Simulation summary

According to r²SCAN, ordered AgInTe1.5S0.5 in C2 has a one-dimensional root-mean-square displacement of tellurium at 0 K of 4.3 pm and a one-dimensional root-mean-square displacement of tellurium at room temperature of 13.5 pm.
At the r²SCAN level, Cu8GeS6 in Pmn21 shows a one-dimensional root-mean-square displacement of sulfur at 0 K of 5.2 pm, a one-dimensional root-mean-square displacement of sulfur at room temperature of 10.6 pm, a one-dimensional root-mean-square displacement of copper at 0 K of 5.9 pm, a one-dimensional root-mean-square displacement of copper at room temperature of 15.7 pm, a one-dimensional root-mean-square displacement of germanium at 0 K of 4.0 pm and a one-dimensional root-mean-square displacement of germanium at room temperature of 8.8 pm.
At the r²SCAN level, Mg3Nb2O8 in C2/m shows a one-dimensional root-mean-square displacement of oxygen at 0 K of 5.5 pm, a one-dimensional root-mean-square displacement of oxygen at room temperature of 8.0 pm, a one-dimensional root-mean-square displacement of magnesium at 0 K of 5.0 pm, a one-dimensional root-mean-square displacement of magnesium at room temperature of 7.4 pm, a one-dimensional root-mean-square displacement of niobium at 0 K of 3.3 pm and a one-dimensional root-mean-square displacement of niobium at room temperature of 6.4 pm.
According to r²SCAN, LiTa3O8 in C2/c has a one-dimensional root-mean-square displacement of lithium at 0 K of 9.8 pm, a one-dimensional root-mean-square displacement of lithium at room temperature of 14.2 pm, a one-dimensional root-mean-square displacement of oxygen at 0 K of 5.4 pm, a one-dimensional root-mean-square displacement of oxygen at room temperature of 7.9 pm, a one-dimensional root-mean-square displacement of tantalum at 0 K of 2.8 pm and a one-dimensional root-mean-square displacement of tantalum at room temperature of 6.3 pm.
According to r²SCAN, ordered In0.5Ga1.5O3 in Cm has a one-dimensional root-mean-square displacement of oxygen at 0 K of 5.5 pm, a one-dimensional root-mean-square displacement of oxygen at room temperature of 8.5 pm, a one-dimensional root-mean-square displacement of gallium at 0 K of 3.9 pm, a one-dimensional root-mean-square displacement of gallium at room temperature of 7.8 pm, a one-dimensional root-mean-square displacement of indium at 0 K of 3.3 pm and a one-dimensional root-mean-square displacement of indium at room temperature of 6.8 pm.
At the r²SCAN level, alpha-CdP2 shows a one-dimensional root-mean-square displacement of phosphorus at 0 K of 4.9 pm, a one-dimensional root-mean-square displacement of phosphorus at room temperature of 9.2 pm, a one-dimensional root-mean-square displacement of cadmium at 0 K of 4.3 pm and a one-dimensional root-mean-square displacement of cadmium at room temperature of 10.9 pm.
At the r²SCAN level, Cu2SiSe3 in Cc shows a one-dimensional root-mean-square displacement of silicon at 0 K of 4.9 pm, a one-dimensional root-mean-square displacement of silicon at room temperature of 9.1 pm, a one-dimensional root-mean-square displacement of copper at 0 K of 5.4 pm, a one-dimensional root-mean-square displacement of copper at room temperature of 13.0 pm, a one-dimensional root-mean-square displacement of selenium at 0 K of 4.2 pm and a one-dimensional root-mean-square displacement of selenium at room temperature of 9.7 pm.
According to r²SCAN, ordered In0.25Ga0.75N in Cm has a one-dimensional root-mean-square displacement of nitrogen at 0 K of 4.9 pm, a one-dimensional root-mean-square displacement of nitrogen at room temperature of 6.5 pm, a one-dimensional root-mean-square displacement of gallium at 0 K of 3.6 pm, a one-dimensional root-mean-square displacement of gallium at room temperature of 6.1 pm, a one-dimensional root-mean-square displacement of indium at 0 K of 3.3 pm and a one-dimensional root-mean-square displacement of indium at room temperature of 6.4 pm.
At the r²SCAN level, Al2BiSb in I-42d shows a one-dimensional root-mean-square displacement of aluminum at 0 K of 5.5 pm, a one-dimensional root-mean-square displacement of aluminum at room temperature of 11.1 pm, a one-dimensional root-mean-square displacement of antimony at 0 K of 4.0 pm, a one-dimensional root-mean-square displacement of antimony at room temperature of 10.1 pm, a one-dimensional root-mean-square displacement of bismuth at 0 K of 3.6 pm and a one-dimensional root-mean-square displacement of bismuth at room temperature of 10.5 pm.
At the r²SCAN level, zircon (ZrSiO4) shows a one-dimensional root-mean-square displacement of oxygen at 0 K of 5.3 pm, a one-dimensional root-mean-square displacement of oxygen at room temperature of 7.2 pm, a one-dimensional root-mean-square displacement of silicon at 0 K of 3.8 pm, a one-dimensional root-mean-square displacement of silicon at room temperature of 5.3 pm, a one-dimensional root-mean-square displacement of zirconium at 0 K of 3.0 pm and a one-dimensional root-mean-square displacement of zirconium at room temperature of 5.1 pm.
At the r²SCAN level, beta-GaAlO3 shows a one-dimensional root-mean-square displacement of oxygen at 0 K of 5.0 pm, a one-dimensional root-mean-square displacement of oxygen at room temperature of 6.8 pm, a one-dimensional root-mean-square displacement of aluminum at 0 K of 4.3 pm, a one-dimensional root-mean-square displacement of aluminum at room temperature of 6.1 pm, a one-dimensional root-mean-square displacement of gallium at 0 K of 3.5 pm and a one-dimensional root-mean-square displacement of gallium at room temperature of 6.0 pm.
At the r²SCAN level, 1T-ZrS2 shows a one-dimensional root-mean-square displacement of sulfur at 0 K of 5.0 pm, a one-dimensional root-mean-square displacement of sulfur at room temperature of 9.5 pm, a one-dimensional root-mean-square displacement of zirconium at 0 K of 4.2 pm and a one-dimensional root-mean-square displacement of zirconium at room temperature of 10.2 pm.
At the r²SCAN level, ilmenite-type ZnTiO3 in R-3 shows a one-dimensional root-mean-square displacement of oxygen at 0 K of 5.4 pm, a one-dimensional root-mean-square displacement of oxygen at room temperature of 7.5 pm, a one-dimensional root-mean-square displacement of titanium at 0 K of 3.9 pm, a one-dimensional root-mean-square displacement of titanium at room temperature of 6.6 pm, a one-dimensional root-mean-square displacement of zinc at 0 K of 4.2 pm and a one-dimensional root-mean-square displacement of zinc at room temperature of 7.9 pm.
According to r²SCAN, zinc-blende MgSe in F-43m has a one-dimensional root-mean-square displacement of magnesium at 0 K of 6.1 pm, a one-dimensional root-mean-square displacement of magnesium at room temperature of 12.8 pm, a one-dimensional root-mean-square displacement of selenium at 0 K of 4.7 pm and a one-dimensional root-mean-square displacement of selenium at room temperature of 12.0 pm.
According to r²SCAN, stannite Cu2ZnGeS4 in I-42m has a one-dimensional root-mean-square displacement of germanium at 0 K of 4.0 pm and a one-dimensional root-mean-square displacement of germanium at room temperature of 8.2 pm.
At the r²SCAN level, 6H-ZnS shows a one-dimensional root-mean-square displacement of sulfur at 0 K of 4.9 pm, a one-dimensional root-mean-square displacement of sulfur at room temperature of 9.1 pm, a one-dimensional root-mean-square displacement of zinc at 0 K of 4.7 pm and a one-dimensional root-mean-square displacement of zinc at room temperature of 10.4 pm.